Calculated properties

We ran r2SCAN meta-GGA on a (10-10) film of Ti3Pd3Ge2Si (about 11 Å thick (on the ordered crystal's own axes), with Pt for the outermost Ge) and found that its density of states within about 0.2 eV of the Fermi level is 0.748 states/eV per atom, its spin polarisation near the Fermi level is 44.91 % and its largest spin moment on one atom is 0.903 μB.